1. BaSr₃In₄N₄ (space group I4mm): PBEsol N(E) within ~0.4 eV of EF 0.204 states/eV per atom, Voigt–Reuss–Hill shear modulus 34.19 GPa, Young's modulus E in the Hill approximation 86.55 GPa, highest Γ-point phonon frequency of the simulation cell 585.8 1/cm, ΔH_mix relative to SrInN (P4/nmm) and BaInN (P4/nmm) 14.56 meV per atom, Poisson's ratio (Hill) 0.266
2. CoIr3Ge4 (space group Pm): HSE06 (remark: doubtful: it relaxed to a cell whose proportions differ from the given one's by over 8%) N(E) within ~0.4 eV of EF 0.250 states/eV per atom, highest Γ-point phonon frequency of the simulation cell 289.9 1/cm, ΔH_mix relative to CoGe (Pnma) and IrGe (Pnma) -0.537 meV per atom
3. Y₆InAgZn₄ (space group I4/mmm): r²SCAN+SOC N(E) within ~0.4 eV of EF 0.728 states/eV per atom
4. Nb₈Te₃S (space group I4mm): HSE06+D3(BJ) N(E) within ~0.4 eV of EF 0.477 states/eV per atom, ΔH_mix relative to Nb₂Te (P4/nmm) and Nb₂S (P4/nmm) 24.65 meV per atom
5. ScIrCoAl (space group I-4m2): HSE06 N(E) within ~0.4 eV of EF 0.124 states/eV per atom
6. SrCa2LaNi (space group P4/mmm): r²SCAN+SOC N(E) within ~0.4 eV of EF 0.859 states/eV per atom
7. Ca₂AlF₈ (space group C2/m), [100], [010] shear strain component = +1.5%: PBEsol N(E) within ~0.4 eV of EF 1.066 states/eV per atom, strain energy Es 0.141 meV per atom, shear stress σs 0.239 GPa
8. WNi₃MgZn (space group I4/mmm): r2SCAN N(E) within ~0.4 eV of EF 0.519 states/eV per atom, highest Γ-point phonon frequency of the simulation cell 339.3 1/cm, ΔH_mix relative to WNi₃Zn₂ (P4/mmm) and WNi₃Mg₂ (P4/mmm) -14.25 meV per atom
9. Sc₂NbVSi₂ (space group P-4m2): r²SCAN+D3(BJ) N(E) within ~0.4 eV of EF 0.598 states/eV per atom, spin polarisation of the electronic states near the Fermi level 8.25 %, ΔH_mix relative to ScNbSi (P4/nmm) and ScVSi (P4/nmm) -3.365 meV per atom
10. Zr4SiGe (space group I422): r2SCAN N(E) within ~0.4 eV of EF 0.493 states/eV per atom, highest Γ-point phonon frequency of the simulation cell 321.3 1/cm, ΔH_mix relative to Zr₂Si (I4/mcm) and Zr₂Ge (I4/mcm) 3.097 meV per atom
11. Ta2NbWGe2Si6 (space group I4mm): PBEsol N(E) within ~0.4 eV of EF 0.271 states/eV per atom, Voigt–Reuss–Hill shear modulus 157.9 GPa, Young's modulus E in the Hill approximation 370.9 GPa, highest Γ-point phonon frequency of the simulation cell 368.6 1/cm, Poisson's ratio (Hill) 0.175, longitudinal wave speed cL in a polycrystal 6.642 km s⁻¹
12. Au₃Sn₆BiSb₂ (space group C2/m): optB86b-vdW N(E) within ~0.4 eV of EF 0.473 states/eV per atom
13. SmAg₂In (space group I4/mmm): r2SCAN N(E) within ~0.4 eV of EF 1.127 states/eV per atom, largest on-site spin moment 5.560 μ_B
14. ZrMoTe₄ (space group Pmmn): PBEsol N(E) within ~0.4 eV of EF 0.748 states/eV per atom
15. ZrTiTa10 (space group C2/m): HSE12+SOC N(E) within ~0.4 eV of EF 1.010 states/eV per atom
16. Ga₂Al₂Sb₃P₇ (space group Imm2): HSE06 N(E) within ~0.4 eV of EF 0.163 states/eV per atom
17. Hf₃Nb₅Ru₄ (space group I4/mmm): LDA N(E) within ~0.4 eV of EF 0.842 states/eV per atom
18. La₂Ni₈PtSi (space group Immm): optB88-vdW N(E) within ~0.4 eV of EF 0.854 states/eV per atom
19. Ni3PtN (space group Pm-3m): LDA N(E) within ~0.4 eV of EF 1.454 states/eV per atom
20. HfTi₂C₂ (space group Immm): PBEsol N(E) within ~0.4 eV of EF 0.504 states/eV per atom, highest Γ-point phonon frequency of the simulation cell 652.0 1/cm
21. V₃Pd₂ (space group I4/mmm): PBEsol (remark: doubtful: it relaxed to a cell whose proportions differ from the given one's by over 8%) N(E) within ~0.4 eV of EF 0.884 states/eV per atom, highest Γ-point phonon frequency of the simulation cell 327.4 1/cm
22. HfZrRu2Sb2 (space group P-4m2): HSE06 N(E) within ~0.4 eV of EF 0.907 states/eV per atom, highest Γ-point phonon frequency of the simulation cell 206.1 1/cm, ΔH_mix relative to HfRuSb (F-43m) and ZrRuSb (F-43m) -0.663 meV per atom
23. Mg₄Mn₄SnSi₂Ge (space group I4mm): SCAN N(E) within ~0.4 eV of EF 0.475 states/eV per atom, spin polarisation of the electronic states near the Fermi level -14.78 %, largest on-site spin moment 3.530 μ_B
24. NbVAl (space group Imma): SCAN N(E) within ~0.4 eV of EF 0.832 states/eV per atom